With r2SCAN+rVV10, we obtain for Be2TeSe (Pmm2) a volume of 19.7 Å³/atom. Calculations on Cr2Se2S (P-1) with hybrid DFT (HSE06) yield a theoretical least direct gap of 0.68 eV.